compound & case & method & remark & change in electron barrier height, ΔΦ$_{B}$,n (positive = higher EWF) [eV] \\
\hline
an N vacancy in a stack of monoclinic HfO2(001) between TiN(111) electrodes & 3.5 Å inside the electrode from interface 1, at a site bonded to 6 Ti, 6.3×10¹³ per cm² & LAK & one site in one model; only its sign was checked against measurements & 0.01 \\
interstitial H in a stack of monoclinic HfO2(010) between Mo(110) electrodes & 3.2 Å inside the electrode from interface 1, 9.4×10¹³ per cm² & HSE & one site in one model; only its sign was checked against measurements & -0.03 \\
H_O in the TiN(001)/m-ZrO$_{2}$(010)/TiN(001) stack with 5.5 excess O per nm² & at interface 1, 2.0 Å away from the last atomic plane of the electrode, bonded to 1×Ti and 2×Zr, 9.2×10¹³ cm⁻² & r²SCAN & one site in one model; the defect moves or rebonds away from this site; includes another atom's leaving its site; includes a wider rearrangement of the stack; only its sign was checked against measurements & -0.07 \\
interstitial O in a stack of orthorhombic Hf0.5Zr0.5O2 between TiN(111) electrodes & depth in electrode 2.6 Å (from interface 1), sheet density 6.3×10¹³ cm⁻² & r²SCAN & one site in one model; only metastable here; the oxide holds a little charge at the Fermi level; only its sign was checked against measurements & -0.01 \\